Calculated properties

Pt at the Σ3 (112)[1-10] symmetric tilt grain boundary in bcc Mo (most stable site, one solute atom per 0.73 nm²) was studied in r²SCAN, where its distance from the Pt solute to the nearest Mo atom equals 2.70 angstrom, its Bader charge on the Pt solute atom equals -1.35 e and its volume of the Voronoi polyhedron around the Pt solute equals 16.1 Å³.